compound	method	remark	adsorption energy from the free atom (negative if bound) [eV]
single Cu adatom on Ru(0001) with 0.25 ML Ir substituted into the top layer	RPBE	the same calculation in r2SCAN+rVV10 missed its lab check on metal adatoms; the added element's arrangement is assumed	-2.772
single W adatom on Ta(110) with 0.25 ML Si substituted into the top layer	RPBE	the same calculation in r2SCAN+rVV10 missed its lab check on metal adatoms; the adatom is metastable, as it's lower once it enters or rearranges the surface; the added element's arrangement is assumed	-6.373
a single Mo adatom on W(110) with Sb in a quarter of its top layer	r2SCAN+rVV10	this method missed its lab check on metal adatoms; the adatom is metastable, as it's lower once it enters or rearranges the surface; the added element's arrangement is assumed	-4.125
single Rh adatom on Rh(111) with 25% of the surface-layer atoms replaced by Mn	PBEsol	the same calculation in r2SCAN+rVV10 missed its lab check on metal adatoms; the added element's arrangement is assumed	-5.179
a single Ru adatom on Cu(110) under 1.5% of biaxial compression	r2SCAN+rVV10	this method missed its lab check on metal adatoms	-4.413
single Cu adatom on Co(0001) with 0.25 ML Mo substituted into the top layer	RPBE	the same calculation in r2SCAN+rVV10 missed its lab check on metal adatoms; the added element's arrangement is assumed	-2.780
single tantalum atom on the TiN(111) surface capped by a full NH monolayer at the lattice sites of the next nitrogen layer	r2SCAN+rVV10	this method missed its lab check on metal adatoms; the adatom is metastable, as it's lower once it enters or rearranges the surface; it has partly or wholly broken a bond of the surface; an idealized termination	-7.537
single Ir adatom on Ir(111) with 25% of the surface-layer atoms replaced by Ru	PBEsol	the same calculation in r2SCAN+rVV10 missed its lab check on metal adatoms; the added element's arrangement is assumed	-6.261
a single W adatom on Al(111)	PBEsol	the same calculation in r2SCAN+rVV10 missed its lab check on metal adatoms; functionals disagree on its spin	-4.684
one adsorbed zinc atom on the (0001) surface of Zn	RPBE	the same calculation in r2SCAN+rVV10 missed its lab check on metal adatoms	-0.094
lone Pd ad-atom directly on GaN(10-10), with no layer in between	r2SCAN+rVV10	this method missed its lab check on metal adatoms	-2.952
a single H adatom on Mo(110)	r2SCAN+rVV10	not checked against measurements	-3.141